Computed values

Q: What does PBEsol+SOC give for tetragonal VRb2F4 (I4/mmm, No. 139)?
A: The net magnetic moment is 0.00 μB/atom.

Q: What does HSE give for tetragonal SnMnSr2O6 (I4/m, No. 87) (-1.2% biaxial strain in the (001) plane)?
A: The net magnetic moment is 0.30 μB/atom.

Task: estimate the PBEsol+U result for cubic manganese hexafluorozirconate (-0.5% biaxial strain in the (001) plane).
Answer: net magnetic moment 0.62 μB/atom

Q: What does HSE give for monoclinic MnCaSe2O8 (C2/m, No. 12)?
A: The net magnetic moment is 0.42 μB/atom.

Q: What does HSE give for CsCl-type cobalt monosilicide (+2.25% shear strain between [001] and [110])?
A: The net magnetic moment is 0.47 μB/atom.

Q: What does GGA-PBEsol give for NbRuCo2 (P4/mmm) (on the lattice of VRuCo2)?
A: The net magnetic moment is 0.00 μB/atom.

Task: estimate the HSE result for Zr2VN3 (Immm).
Answer: net magnetic moment 0.37 μB/atom

Q: What does HLE17 give for L12 Pt3Mn (Pm-3m, No. 221) (-0.8% biaxial strain in the (110) plane)?
A: The net magnetic moment is 1.23 μB/atom.
When unstrained Pt3Mn (Cu3Au type, Pm-3m) is measured, the saturation moment per atom is 1.03 μB (77 K).